Task: estimate the r2SCAN+D3(BJ) result for a two-dimensional structure of AgHS (space group Aem2, orthorhombic) (layer count 2).
Answer: mean electron mass 0.49 electron masses

Q: What does optB88-vdW give for CsSnFBr2 (space group P2_1/m, monoclinic) (remark: doubtful: it includes the strain energy of another functional's geometry)?
A: The energy of formation is -2.06 eV per atom.

Task: estimate the PET-MAD-S 1.6 (machine-learned potential) result for Cu8Li3Zn3 (space group C2/m, monoclinic).
Answer: energy of formation -0.11 eV per atom

Q: What does PBEsol give for Cs2Te3 (100) (space group Immm, orthorhombic) (4.4 Å slab)?
A: The surface energy is 0.16 J/m².

Q: What does r2SCAN+rVV10 give for Sn2PtSe6 (space group C2/m, monoclinic)?
A: The energy of formation is -0.46 eV per atom.

Q: What does r2SCAN give for Ba3Mg2In7 (space group R-3m, rhombohedral)?
A: The energy of formation is -0.48 eV per atom.

Q: What does r2SCAN give for a (110)-oriented film of Au2Al (t ≈ 10 Å, outermost Au atoms replaced with Hg) (remark: doubtful)?
A: The density of states within about 0.2 eV of the Fermi level is 0.250 states/eV per atom.

Task: estimate the PBEsol result for ZrNiAuAl (space group P-3m1, trigonal).
Answer: lowest optical phonon at the zone centre (negative if imaginary) 92.23 cm⁻¹